Computed values

[LAK on r2SCAN geometries] amorphous Ga-Zn oxide (Ga:Zn = 2:1), O atom (bonded to 2 Ga and 1 Zn at 1.81 to 1.97 Å), defect-free, quenched sample 5 (remark: such values missed their lab check; a learned potential made the glass): C_Q (e²qQ/h) of ¹⁷O = 5.09 MHz
[r2SCAN+rVV10] amorphous Si₃₀B₈O₇₂ (borosilicate glass, 4 B : 15 Si), reaction B-O + HCl → B-Cl + H-O of one molecule with one B-O bond, pre-reactive complex at a 1.36 Å bond chosen as representative, in a 149° B–O–Si bridge, with 3 O on the attacked B and 1 B + 1 Si on the leaving O (remark: the glass is a bond-switching model): atoms-in-molecules (AIM) charge on the B undergoing attack = 2.44 e, q_Bader(leaving O) = -1.64 e, AIM charge on the chlorine atom from the reactant molecule = -0.35 e, QTAIM charge of the transferred H atom = 0.35 e
[r2SCAN] GeTe [R3m], cleavage along the (0001) plane, polar rhombohedral structure, cut between atomic planes 2.24 Å apart, with Ge outermost on one side and Te on the other: rigid-body separation energy E_sep at a crack opening of 1.05 Å = 0.223 J/m^2, rigid-body separation energy E_sep at a crack opening of 1.4 Å = 0.303 J/m^2, rigid-body separation energy E_sep at a crack opening of 1.9 Å = 0.392 J/m^2, rigid-body separation energy E_sep at a crack opening of 2.6 Å = 0.467 J/m^2, rigid-body separation energy E_sep at a crack opening of 3.6 Å = 0.511 J/m^2
[ωB97M-V//ωB97X-D3(BJ)] gas-phase dissociation BMe3(SMe2)⁺ → BMe3 + Me2S⁺ (remark: not checked against measurements): dissociation energy D_0 = 0.41 eV
[rev-vdW-DF2] SiH3SiH2 adsorbed on Si-terminated NbSi2(10-12) precovered with 13.7 Si per nm², 1.53 nm² cell (remark: this method missed its lab check on clean surfaces; an adsorbed state may be short-lived; the layer has a lower arrangement that the search missed; the clean surface was searched harder than the layer): weakening of adsorption relative to the clean surface (positive if weaker) = 0.62 eV
[PBEsol on r2SCAN geometries] Mo3Si [Pm-3n], Fe migration by the vacancy mechanism, on Mo's site, paired with a vacancy of Mo: Fe magnetic moment at the saddle point = 0.69 Bohr magnetons
[transition-state theory on HSE06-D3(BJ)//r2SCAN+rVV10] clean GaAs(001)-c(4×4)β, reaction Te(C2H5)2(g) → TeC2H5* + C2H5* (dissociative adsorption) at the two atoms of one dimer (bare As and bare As), the dimer is the middle one of its block, 1.28 nm² cell (remark: r2SCAN+rVV10 missed its lab check on barriers): log10 of the surface reaction rate constant in s⁻¹, starting from the adsorbed state, at 400 °C = 1.0, log10 of the surface reaction rate constant in s⁻¹, starting from the adsorbed state, at 550 °C = 3.7, log10 of the surface reaction rate constant in s⁻¹, starting from the adsorbed state, at 700 °C = 5.5
[r2SCAN+rVV10] shorted metal/ferroelectric/metal capacitor with a tetragonal BaTiO₃ (001) film (space group P4mm) between a SrO-ended SrRuO₃(001) bottom contact and an Ag(001) top contact, 17 cation planes thick, ending in TiO2, cubic perovskite SrRuO3 and fcc Ag strained to fit the film, abrupt single-domain model, polarized away from the top interface, reached by spontaneous reversal from the opposite polarity, planes counted from the interface that the polarization points away from (remark: not checked against measurements): local density of states at the Fermi energy in cation plane 13 = 0.0010 per eV per cation, local density of states at the Fermi energy in cation plane 14 = 3.9e-05 per eV per cation, local density of states at the Fermi energy in cation plane 15 = 0.0056 per eV per cation, local density of states at the Fermi energy in cation plane 16 = 0.0013 per eV per cation, local density of states at the Fermi energy in cation plane 17 = 0.081 per eV per cation
[HSE06] an O vacancy with added 2 F near the interface of monoclinic HfO2(001) on amorphous SiO2, 0.7 Å into the monoclinic HfO2 from interface 1 (remark: one site in one model; not checked against measurements): passivation reaction energy (negative if exothermic) exchanging atoms with F2 molecules (Fermi level at mid-gap of monoclinic HfO2) = -7.70 eV, passivation reaction energy (negative if exothermic) from 2 HF, releasing H2 (Fermi level at mid-gap of monoclinic HfO2) = -1.89 eV
[HSE06] Si(110)/SiO₂/HfO₂ stack, Hf atom (bonded to 6 O at 1.96 to 2.16 Å; 5.5 Å from the defect's centre; 1.4 Å into the amorphous HfO2 from the SiO2/HfO2 interface nearest the channel's lower face) at interstitial H (charge +1; 1.5 Å into the amorphous SiO2 from the Si/SiO2 interface at the channel's lower face) in a stack (remark: one small model of the interface): q_Hf (IAO, ground state) = 1.57 e
[HSE06 on r2SCAN geometries] AlSb (F-43m) with C on 3.12% of the Sb sites (5.4×10²⁰ cm⁻³), periodic array of neutral dopants, at the undoped r2SCAN+rVV10 lattice, no spin-orbit coupling (remark: not checked against measurements): εv − εF for the undoped host with a jellium background at matched hole concentration = 0.180 eV
[DD-RSH-CAM] orthorhombic ZrPbO₃, Bi_Zr center (remark: this charge state isn't settled): minimum Bi–O interatomic distance in charge state +1 = 2.03 Å, displacement of Bi from the lattice site in charge state +1 = 0.08 Å, minimum Bi–O interatomic distance in charge state -1 = 2.22 Å, displacement of Bi from the lattice site in charge state -1 = 0.09 Å, minimum Bi–O interatomic distance in charge state -3 = 2.20 Å, displacement of Bi from the lattice site in charge state -3 = 0.60 Å
[r2SCAN+rVV10] extra oxygen atom in an interstitial position near the boundary between HfO₂ (amorphous) and WS₂ (monolayer), 0.1 Å into the monolayer WS2 from interface 1, bonded to 1 S at charge 0, bonded to 1 H + 1 Hf at charge -2, Fermi level at the VBM of monolayer WS2, against O2 molecules (remark: one site in one model; its depth differs with its charge; not checked against measurements): defect formation energy E_f for q = -1 = 0.75 eV
[LAK on r2SCAN geometries] amorphous indium gallium zinc oxide with an atomic ratio of In:Ga:Zn = 1:4:1, Zn atom (bonded to 5 O at 1.94 to 2.48 Å), melt-quench model no. 4, without defects (remark: such values missed their lab check; a learned potential made the glass): C_Q(⁶⁷Zn) = 21.8 MHz
[RPBE] 2-atom Nb cluster on TiN(111) terminated by a complete NH layer at the positions of the next N layer, not reacted with the substrate (remark: the same calculation in r2SCAN+rVV10 missed its lab check; rests on an intact structure that is metastable against reacting with the surface; an idealized termination): energy of the heaped or upright form relative to the flat-lying form = 2.25 eV
[PBEsol on r2SCAN geometries] monolayer of MoS2, then modified (S replaced by F: 1.4 per nm²), recoil ejection of Mo from the surface, kick along the outward normal to the Mo atom, which has 5 Mo-S and 1 Mo-F bonds to the surface and lies 1.58 Å below the highest atom, 1.40 nm² cell at 0 K (remark: not checked against measurements): ΔE for removal of neutral Mo to infinity (all atoms frozen) = 13.34 eV
[r2SCAN+rVV10//rev-vdW-DF2] the reaction SiCHCH2* → CH2CH* + Si* on Al/Cu-terminated η2-CuAl(001) (axes b < c < a) (remark: not checked against measurements): ΔE_rxn (species adsorbed separately) = -0.06 eV
[PBE0-D3(BJ) on r2SCAN+rVV10 geometries] amorphous La2Si2O7, reaction La-O + HCl → La-Cl + H-O of one molecule with one La-O bond, at one 2.64 Å bond picked as typical, with the attacked La bonded to 8 O, and the leaving O to 1 Si and 3 La at angles of 94°, 98° and 113° to the bond (remark: the same calculation in r2SCAN+rVV10 missed its lab check on reaction energies; a learned potential made the glass; other bonds change too; the search is unsure in glasses with a metal; the molecule falls apart with no barrier; the attacked bond doesn't fully break): reaction energy relative to the gas-phase molecule and the pristine glass (negative = exothermic) = -0.47 eV
[r2SCAN] Nb₄N₃ [I4/mmm], Sc_Nb center, lowest-energy inequivalent site (remark: not checked against measurements): defect formation energy of dissolved Sc, chemical potentials fixed by bulk Sc and bulk Nb = -1.72 eV
[r2SCAN+rVV10] bare CuO(111) surface, top Cu atom (originally bonded to 3 O) carrying 2 Cl and 1 TMEDA (the surface has 2 H on its O atoms; TMEDA = tetramethylethylenediamine), simulation cell with a 1.39 nm² cross-section parallel to the surface (remark: a state may be metastable; another spin state is close in energy; r2SCAN+rVV10 distorts this crystal's cell): atomic charge of Cu from Bader analysis = 0.74 e, total Bader charge of the ligands = -0.99 e, outward displacement of the Cu atom = 2.52 Å, number of bonds still linking the Cu atom to the surface = 0
[r2SCAN] AlRu [Pm3̄m], iodine diffusing interstitially, I substituting for Al and displacing it when at rest, top saddle along the 3D diffusion path, I bonded to 4 Ru and 4 Al, host Ru shifted off ideal lattice positions: nearest I–Ru separation = 2.36 Å, nearest I–Al separation = 2.40 Å, I–vacancy distance (vacancy on the nearest ideal Ru site) = 1.41 Å
[HISS] interstitial H near the HfO₂–InP(001) interface (In-terminated InP), 4.5 Å into the InP from interface 2, the lower cation-terminated (001) face of InP against HfO2, bonded to 1 H at charge +1, bonded to 1 In at charge -1, Fermi level at the VBM of InP, against H2 molecules (remark: one site in one model; the defect moves or rebonds away from this site; its depth differs with its charge; not checked against measurements): defect formation energy E_f for q = +1 = -1.83 eV
[harmonic transition-state theory on rev-vdW-DF2] dissociation of adsorbed HCOOH into adsorbed HCOO and H on Cl-precovered Mo(321) (7.2 Cl atoms per nm²), 1.11 nm² of surface per periodic cell (remark: this method missed its lab check on clean surfaces' barriers): log10(k_rev/s⁻¹) at 300 °C, per site at unit coverages = 3.8
[HSE06] amorphous In-Zn oxide (In:Zn = 1:3), interstitial H (charge 0; as H on metal; nearest metals Zn at 1.7 Å, Zn at 1.8 Å, Zn at 2.5 Å, Zn at 2.8 Å and Zn at 2.8 Å) (remark: not checked against measurements; a learned potential made the glass; the structure isn't a minimum in HSE06): ΔE vs. mean of neighbouring charge states (positive if this form is never stable, hydride at -1 only) = 2.17 eV
[r2SCAN+rVV10] Ni_2 cluster on 1L-MoTe₂, most stable flat-lying geometry (remark: an atom lies within the surface; the flat form isn't level): shortest intracluster Ni–Ni distance = 2.62 Å, d_min to surface Mo = 2.33 Å, Bader net charge on the supported cluster (positive = electron-deficient) = -0.27 e, total Hirshfeld spin moment of the cluster = 0.0 Bohr magnetons, adhesion energy from a single-point free-cluster reference at the supported geometry (positive if bound) = 5.44 eV
[HSE06] a C dangling bond (backed by three Si, a C adatom over a second-layer C) near the interface of SiO2 on the polar faces of 4H-SiC, 0.5 Å into the amorphous SiO2 from interface 1, the Si face, (0001), of 4H-SiC against SiO2, total charge 0, reaction: C• + HF → C-F + H (remark: one path at one site in one model; the released atom ends up bonded, not free; an end point may not be fully relaxed; the path dips below its start; not checked against measurements): initial-state energy relative to the isolated neutral dangling bond and gas-phase HF = -0.14 eV
[B3LYP-D4/C-PCM with no outer waters] aqueous-phase [Sc(C₄H₅O₆)(H₂O)₆]2+, dodecahedral, singlet, ligand bound by 1 alcohol OH and 1 carboxyl O, protonated at alcohol O, carboxyl O and coordinated alcohol O; ligand, in any protonation state: L-tartrate: highest normal-mode frequency (harmonic) = 3833 cm-1
[PBEsol on HSE06 geometries] ordered Hf₀.₅Zr₀.₅O₂ [Pc], V_O-W_Hf complex, polar orthorhombic phase, Hf and Zr in alternate (001) planes, charge +1, spin 1/2, on the O site with 2 Hf and 2 Zr at a mean 2.19 Å, about C1 symmetry, nucleus: Zr with 6 O at 2.03 to 2.34 Å, 3.35 Å from the atom with the most spin: spin density integrated over the atom's Voronoi cell = 0.012 electrons
[HSE06-D3(BJ) on r2SCAN+rVV10 geometries] one HCl molecule on free-standing graphene with a six-atom pore (one ring) (remark: r2SCAN+rVV10 missed its lab check on the few such cases measured; one such state, which may not be the lowest): dissociative adsorption energy E_ads,diss, referenced to the gas-phase molecule = -4.52 eV
[r2SCAN + T-matrix and Boltzmann transport] monoclinic HfO₂ [P2₁/c], Feᵢ center, charge state +2, 2 unpaired electrons, free-carrier scattering neglected, directionally averaged (remark: this method missed its lab check on dopants that give free carriers; the defect's scattering is probably a little low; leaves out scattering by the defect's spin or reorientation; the host's anharmonic force constants fit less well than usual): lattice thermal conductivity (LTC) with 1 × 10^17 defects/cm^3 at room temperature = 13.0 W/m-K, κL at room temperature with 1 × 10¹⁸ defects/cm³ = 13.0 W/m-K, κph (T = 300 K, n_def = 1 × 10¹⁹ cm⁻³) = 12.8 W/m-K, lattice heat conductivity for 1 × 10²⁰ defects per cubic centimetre at room temperature = 11.0 W/m-K, kL (300 K, defect conc. 1e21 cm⁻³) = 6.17 W/m-K
[G0W0@ωB97X-D3(BJ)//ωB97X-D3(BJ)] gaseous RhMeCl, name: chloro(methyl)rhodium (remark: not checked against measurements): ionisation energy of occupied level 7, counted from the highest, degenerate levels grouped = 11.2 eV, ionisation energy of occupied level 8, counted from the highest, degenerate levels grouped = 11.4 eV, ionisation energy of occupied level 9, counted from the highest, degenerate levels grouped = 11.5 eV, ionisation energy of occupied level 10, counted from the highest, degenerate levels grouped = 11.6 eV, ionisation energy of occupied level 11, counted from the highest, degenerate levels grouped = 11.9 eV, ionisation energy of occupied level 12, counted from the highest, degenerate levels grouped = 12.1 eV
[harmonic transition-state theory on optB88-vdW//rev-vdW-DF2] Langmuir–Hinshelwood step Ir(CH₂CHCH₂)₃* + O* → Ir(CH₂CHCH₂)₂(CH₂CCH₂)* + OH* on the (111) surface of Ir precovered with 5.0 O per nm², 1.61 nm² of surface per periodic cell (remark: the same calculation in rev-vdW-DF2 missed its lab check on clean surfaces' barriers; may be too fast, as any rise to the separated fragments isn't counted): base-10 logarithm of the per-site forward rate constant in s⁻¹ at 200 °C and unit coverages = 4.4, base-10 logarithm of the per-site forward rate constant in s⁻¹ at 300 °C and unit coverages = 5.9, base-10 logarithm of the per-site forward rate constant in s⁻¹ at 400 °C and unit coverages = 7.0